Computed values

- monoclinic Ga3In3S2Se4 (space group #8), uniaxially strained by -1% along [100]: r²SCAN+D3(BJ) longest Se–neighbour distance in the first coordination sphere 2.632 angstrom, average strain perpendicular to the loading direction 0.120 %